{"formula": "initially bare ZrN(100) in which 9.5 N per nm² have been substituted by O", "case": "A = 0.84 nm² per surface cell", "xc": "r2SCAN+rVV10", "broken back-bond count per simulation cell": 0}
{"formula": "bare Ir(111)", "case": "band of the bend of CH bonded to two C and Co (the 5th highest in wavenumber of 6 such; 2 modes per cell) at the reacting site after the step CoCp(CO)2 → Co(C5H5)(CO)* + CO*, 1.0 nm² cell", "xc": "r2SCAN+rVV10", "remark": "not checked against measurements; the product may have lower forms", "infrared band strength per cell for out-of-plane polarisation [km/mol]": 2.2}
{"formula": "reaction CHNH* → CNH* + H* on Ni2Al3(10-11)", "xc": "non-spin-polarized r2SCAN+rVV10//rev-vdW-DF2 in VASP", "remark": "the same calculation in rev-vdW-DF2 missed its lab check; these minima needn't be the lowest", "Ea,fwd (from the adjacent pre-TS minimum) [eV]": 2.137, "reverse activation barrier from the local minimum immediately after the transition state [eV]": 0.807}
{"formula": "rhombohedral LaAlO3", "case": "cobalt substituting for aluminum, ground-state structure at each charge state q", "xc": "HSE06", "remark": "rough, as the host's stress is far from linear; not checked against measurements", "Ω_rel at q = 0 [Å³]": -0.2, "slope of the defect formation energy versus biaxial strain in the (001) plane (tensile positive) for charge state 0 [meV/%]": -3, "strain coefficient of the formation energy for uniaxial stress along [100], tension positive, charge state q = 0 [meV/%]": -1}
{"formula": "substitutional B at the C site near the interface between SiO2 and the polar faces of 4H-SiC", "case": "1.3 Å deep in 4H-SiC from interface 1, SiO2 on the (0001) Si face, 4-fold Si-coordinated site", "xc": "r²SCAN", "remark": "one site in one model; includes a wider rearrangement of the stack; the same calculation in HSE06 missed its lab check", "effective correlation energy U_eff at charge state 0 [eV]": 1.84}
{"formula": "fluorinated monoclinic HfO2(-111) with a surface F density of 18.3 × 10¹⁴ cm⁻²", "case": "Si atom (bonded to 2 H and 2 N) of intact adsorbed SiH2(NHtBu)2, surface coverage 0.76 nm⁻²", "xc": "HSE06 ΔSCF on r2SCAN+rVV10 geometries", "remark": "not checked against measurements; the surface is metastable, as it has a lower form; a bond of the surface opens", "core-level Si 2p3/2 binding-energy shift (relative to Si bonded to 2 H and 2 N in gaseous SiH2(NHtBu)2) [eV]": 0.65}
{"formula": "Ge diffusion along the coincidence interface of Rh(111) with Ti-terminated TiN(111)", "case": "matched at 16:13 surface cells, rotated by 13.9°, TiN strained by -0.4% and -0.4%", "xc": "PBEsol", "remark": "the same calculation in r2SCAN missed its lab check; an idealized interface; metastable, as the host can rebuild around the defect", "ΔE_seg (reference: most stable solute site in bulk Rh, negative = segregation favored) [eV]": -0.11}
{"formula": "third transition state in the aqueous oxidation of the Si-H bond of SiF3-H by ClO⁻", "case": "3 further explicit waters, etchant at 1 mol/L, multistep oxidation; at this point: H-O forms, Si-H breaks and O-Cl breaks", "xc": "B3LYP-D4/C-PCM", "length of the Si–H bond to the leaving group [angstrom]": 1.578, "magnitude of the imaginary vibrational frequency [cm-1]": 581}
{"formula": "amorphous In-Ga-Zn oxide (In:Ga:Zn = 2:1:3)", "case": "O atom (of a hydroxyl; neighbours Zn at 2.00 Å (which has 4 O), Zn at 2.04 Å (4 O), In at 2.46 Å (6 O); H at 0.995 Å; 1.0 Å from the defect) at interstitial H (charge +1; as a hydroxyl; nearest metals Zn at 2.5 Å, Zn at 2.5 Å, Zn at 2.6 Å, In at 2.7 Å and In at 3.2 Å), 1 eV broadening, energy scale calibrated to ZnO's measured peak", "xc": "r2SCAN with a full core hole", "remark": "not checked against measurements; a learned potential made the glass; includes a lasting rearrangement of the glass", "O K-edge absorption cross section at the 1st of 2 peaks [Mb]": 1.05, "σ_peak (O K-edge, 2nd of 2 peaks) [Mb]": 1.31}
{"formula": "wet-etch step in which aqueous HF2⁻ breaks the Mo-O bond of the MoO3 cluster model MoO2(OH)-OMoO2OH", "case": "with 4 extra explicit water molecules and 1 M etchant, route where the new group first attaches to the metal", "xc": "ωB97M-V/SMD//B3LYP-D4", "remark": "this method missed its lab check; includes the metal's uptake of water; the metal may hold too few waters; forms with a further bridge, which can be much lower, were left out", "E_rel(Int3) vs. separated reactants, bond unbroken, new non-aqua group on the metal [kJ/mol]": -120.8, "ΔEel(separated reactants → TS4, Mo–O scission) [kJ/mol]": -98.3, "electronic energy of the post-reaction complex with respect to the separated reactants [kJ/mol]": -121.5}
{"formula": "interstitial F at the coincidence interface of tetragonal MoSi2(110) with O-terminated α-quartz SiO2(0001)", "case": "area per solute 1.59 nm², supercell with 9:7 surface cells, rotation angle 19°, in-plane strains in SiO2 of 4.4% and 4%", "xc": "r²SCAN", "remark": "not checked against measurements; an idealized interface, with no sites tried inside the SiO2; the partner has distorted", "interstitial segregation energy from bulk MoSi2 at the lowest-energy segregation site (negative if exothermic) [eV]": -6.72}
{"formula": "bare Pd(111)", "case": "surface Pd atom (bonded to 9 Pd, and to I of the adsorbate; level with the adsorbate-free surface's top heavy atom; one of 6 alike) beside reacted SiH2I2 (split into SiH (on Pd), H (on Pd) and 2 × I (on Pd)), coverage 0.95 per nm²", "xc": "RPBE ΔSCF on r2SCAN+rVV10 geometries", "remark": "its lab check passed, but had no case like this; other products may be lower", "Pd 3d5/2 core-level binding energy (CLBE, Fermi-level reference, aligned to one measured peak) [eV]": 335.09, "XPS chemical shift of Pd 3d5/2 from the substrate component [eV]": 0.00}
{"formula": "Ga adatom on free-standing single-layer hexagonal BN with a four-atom vacancy (one N plus its three nearest neighbours) whose 6 rim atoms are singly H-terminated", "case": "at the site where it adsorbs", "xc": "r2SCAN+rVV10", "minimum Ga–H separation [angstrom]": 2.72}
{"formula": "amorphous indium-gallium oxide (1:5 In:Ga)", "case": "Ga atom (bonded to 4 O; 3.89 Å from the defect) at interstitial H (charge +1; as a hydroxyl; nearest metals Ga at 2.3 Å, Ga at 2.6 Å, Ga at 2.8 Å, Ga at 2.8 Å and Ga at 2.8 Å)", "xc": "HSE06 on r2SCAN geometries", "remark": "such values missed their lab check; a learned potential made the glass", "nuclear quadrupole coupling constant C_Q of ⁷¹Ga [MHz]": 18.1}
{"formula": "α-cristobalite SiO2(101) with 4.9 single silanols per nm²", "case": "reaction O-AlMe(OiPr)* + NH2 → O-AlMe(OCMe2)* + NH3 (hydrogen abstraction by a radical; following O-H* + AlMe2(OiPr) → O-AlMe(OiPr)* + CH4; the grafted Al is bonded to one O and one OH of the surface), 1.63 nm² cell", "xc": "HSE06-D3(BJ)//r2SCAN+rVV10", "calculated energy gap of the unreacted thin slab including surface states [eV]": 6.22, "E_HOMO (slab, vs. vacuum, before reaction) [eV]": -7.50, "slab LUMO energy relative to vacuum before the reaction step [eV]": -1.28}
{"formula": "bixbyite In2O3", "sg": "Ia-3", "case": "Ga on In's site next to Zn on In's site, charge -1, on the In site with 6 O at 2.18 Å and the In site with 6 O at 2.13 to 2.23 Å, atom: O with 1 Ga at 1.99 Å, 2 In at 2.12 to 2.19 Å and 1 Zn at 2.30 Å, 2.0 Å from the defect", "xc": "r²SCAN", "ground-state q_Bader(O) [e]": -1.28, "O Bader charge variation ΔQ with respect to the perfect lattice [e]": 0.01}